| Formula | Functional | Pt-H distance (new bond, first product) [angstrom] | Pt-H Mayer BO (bond formed, product 1) | q_Hirshfeld(Pt) in product 1 [e] | new Si–C bond length in the second product [angstrom] | Mayer's bond order for the new silicon-carbon bond in the second-listed product | q_Hirshfeld(Si) at the reaction site in the second product [e] |
|---|---|---|---|---|---|---|---|
| exchange reaction Pt(CH2CHCH2)2(g) + Si2H6(g) → PtH(CH2CHCH2)(g) + CH2CHCH2SiH2SiH3(g) | ωB97X-D3(BJ) | 1.61 | 0.93 | 0.15 | 1.89 | 1.04 | 0.23 |